Computed values

Compound & Space group & System & Theory & Remark & Density of states within about 0.4 eV of the Fermi level [states/eV per atom] \\
\hline
Zr6CO & R32 & - & optB88-vdW & - & 0.816 \\
cubic BaSrAl4 & F-43m & - & SG4 & - & 0.507 \\
tetragonal Ag2ZnAsS4 & I-4 & Ge_As, 1 in 4 & LDA & doubtful: the cells may differ in a second way, such as a distortion that only some of them made, so their differences needn't come from the stated change & 0.185 \\
orthorhombic ZrTiPt2Si2 & Pmc21 & Ni_Pt (next to 2 Pt, 4 Si, 4 Ti and 2 Zr), 1 in 8 & PBEsol & doubtful: the average over energy may be far from the value at the Fermi level itself, and can even change the other way & 0.392 \\